Computed values

CoAu2Cu3Sn6 (P3m1), Zn substituting for Cu (next to 1 Co, 1 Cu and 6 Sn), 1 in 9
functional: r2SCAN+rVV10
near-Fermi-level density of states (DOS, window half-width ≈ 0.4 eV): 0.415 states/eV per atom

In2AuAg2Sb2 (P-1)
functional: MS0
near-Fermi-level density of states (DOS, window half-width ≈ 0.4 eV): 0.346 states/eV per atom

Co2FeW (P4/mmm), Ni incorporated on the Fe sublattice, 1/8 substitution
functional: r2SCAN+rVV10
near-Fermi-level density of states (DOS, window half-width ≈ 0.4 eV): 0.750 states/eV per atom

Y4Cu2ZnGa (R-3m), Pb substituting for Ga, 1 in 4
functional: PBEsol
near-Fermi-level density of states (DOS, window half-width ≈ 0.4 eV): 0.847 states/eV per atom

VMnYSi2 (I-4m2), neutral Mn antisite on the vanadium site, 25-atom supercell
functional: r2SCAN
remark: doubtful
near-Fermi-level density of states (DOS, window half-width ≈ 0.4 eV): 0.465 states/eV per atom
spin polarization around the Fermi energy: -19.20 %
total magnetic moment per cell: 9.377 μB
highest spin magnetic moment among all atomic sites: 3.201 μB

AlZn8Mg3 (R3m)
functional: PBEsol
near-Fermi-level density of states (DOS, window half-width ≈ 0.4 eV): 0.299 states/eV per atom

Ni3Hf4P8 (P-4m2)
functional: LDA+SOC
near-Fermi-level density of states (DOS, window half-width ≈ 0.4 eV): 0.408 states/eV per atom

Y2ScCu3 (P4/mmm), neutral Sc vacancy, 24-atom cell
functional: r2SCAN
near-Fermi-level density of states (DOS, window half-width ≈ 0.4 eV): 0.702 states/eV per atom

VNbC (Pnma)
functional: BLYP
near-Fermi-level density of states (DOS, window half-width ≈ 0.4 eV): 0.626 states/eV per atom

Ge3Si2C (P3m1)
functional: PBEsol
remark: doubtful: the average over energy may be far from the value at the Fermi level itself, and can even change the other way
near-Fermi-level density of states (DOS, window half-width ≈ 0.4 eV): 0.171 states/eV per atom

Ca2Ni4InSb3 (C222), La substituting for Ca, 1 in 6
functional: r2SCAN-L
near-Fermi-level density of states (DOS, window half-width ≈ 0.4 eV): 0.565 states/eV per atom

LaGaAl3 (I4mm), neutral Al vacancy (5-fold site), 45-atom cell
functional: OFR2
near-Fermi-level density of states (DOS, window half-width ≈ 0.4 eV): 0.452 states/eV per atom

Sn2Zn3Pt2 (P63/mmc), Mg incorporated on the Sn sublattice, 1/12 substitution
functional: optPBE-vdW
near-Fermi-level density of states (DOS, window half-width ≈ 0.4 eV): 0.300 states/eV per atom

Al7Ni2Co3Pt2 (P2/m)
functional: TPSS
near-Fermi-level density of states (DOS, window half-width ≈ 0.4 eV): 0.405 states/eV per atom
spin polarization around the Fermi energy: -7.80 %
highest spin magnetic moment among all atomic sites: 0.851 μB

Cu5Co3 (R-3m)
functional: AM05
near-Fermi-level density of states (DOS, window half-width ≈ 0.4 eV): 0.859 states/eV per atom
spin polarization around the Fermi energy: -59.42 %
highest spin magnetic moment among all atomic sites: 1.583 μB

Al4N2PAs (P3m1), Se incorporated on the As sublattice, 1/4 substitution
functional: PBEsol
near-Fermi-level density of states (DOS, window half-width ≈ 0.4 eV): 0.134 states/eV per atom

SnAuZr4C2 (P-6m2), neutral vacant Zr site (site 2 of 2), 32-atom supercell
functional: HSE06
near-Fermi-level density of states (DOS, window half-width ≈ 0.4 eV): 0.398 states/eV per atom

Ni5Fe (Amm2), Au incorporated on the Fe sublattice, 1/6 substitution
functional: r2SCAN
near-Fermi-level density of states (DOS, window half-width ≈ 0.4 eV): 1.063 states/eV per atom
spin polarization around the Fermi energy: -71.87 %
total magnetic moment per cell: 35.5 μB
highest spin magnetic moment among all atomic sites: 3.078 μB

Zr3S (P1), neutral interstitial Ar atom, 32-atom supercell
functional: MGGAC
near-Fermi-level density of states (DOS, window half-width ≈ 0.4 eV): 0.684 states/eV per atom

Sc6Sb2As3Te (C2/m), neutral Sc vacancy (next to 3 As and 3 Sb), 36-atom cell
functional: r2SCAN
near-Fermi-level density of states (DOS, window half-width ≈ 0.4 eV): 0.236 states/eV per atom

WVN2 (P3m1), Ni incorporated on the vanadium sublattice (site 3 of 3), 1/12 substitution
functional: PBEsol
near-Fermi-level density of states (DOS, window half-width ≈ 0.4 eV): 0.458 states/eV per atom

YPtPdIn (P63mc), Ti substituting for Y, 1 in 8
functional: v2-sregTM
near-Fermi-level density of states (DOS, window half-width ≈ 0.4 eV): 0.571 states/eV per atom

C40 titanium disilicide (P6222), Cd incorporated on the Si sublattice, with 16.7% cadmium
functional: r2SCAN+SOC
near-Fermi-level density of states (DOS, window half-width ≈ 0.4 eV): 0.607 states/eV per atom

Rh3V (Pm-3m), Co incorporated on the vanadium sublattice, 1/8 substitution
functional: HSEsol
near-Fermi-level density of states (DOS, window half-width ≈ 0.4 eV): 0.468 states/eV per atom
spin polarization around the Fermi energy: -3.75 %
total magnetic moment per cell: 4.198 μB
highest spin magnetic moment among all atomic sites: 2.485 μB

Pt5Ba2Si (I4mm), As incorporated on the Si sublattice, 1/4 substitution
functional: HSE06
near-Fermi-level density of states (DOS, window half-width ≈ 0.4 eV): 0.237 states/eV per atom

Sn2Ag4La3Ge2 (C2/m)
functional: r2SCAN+SOC
near-Fermi-level density of states (DOS, window half-width ≈ 0.4 eV): 0.280 states/eV per atom

In3AuPd12 (P4/mmm), Ge incorporated on the In sublattice (site 2 of 2), 1/6 substitution
functional: r2SCAN
near-Fermi-level density of states (DOS, window half-width ≈ 0.4 eV): 0.739 states/eV per atom

ordered LaCoGe0.5Si0.5 (P4mm), As incorporated on the Ge sublattice, 1/4 substitution
functional: HSE06
near-Fermi-level density of states (DOS, window half-width ≈ 0.4 eV): 0.483 states/eV per atom
spin polarization around the Fermi energy: -6.26 %
total magnetic moment per cell: 4.332 μB
highest spin magnetic moment among all atomic sites: 1.030 μB

diamond-cubic germanium, substitutional S atom, 1/54 substitution
functional: GFN1-xTB (tight binding)
near-Fermi-level density of states (DOS, window half-width ≈ 0.4 eV): 0.113 states/eV per atom

Ag25Ge2 (I4/mmm), middle pair
functional: LDA
remark: doubtful
near-Fermi-level density of states (DOS, window half-width ≈ 0.4 eV): 0.271 states/eV per atom

RuMnYC2 (I-4m2), Co incorporated on the Ru sublattice, 1/5 substitution
functional: SOGGA
near-Fermi-level density of states (DOS, window half-width ≈ 0.4 eV): 0.604 states/eV per atom
spin polarization around the Fermi energy: -15.88 %
highest spin magnetic moment among all atomic sites: 1.365 μB

Hf3GaN (Cmcm), neutral H interstitial, 30-atom cell
functional: r2SCAN
near-Fermi-level density of states (DOS, window half-width ≈ 0.4 eV): 0.448 states/eV per atom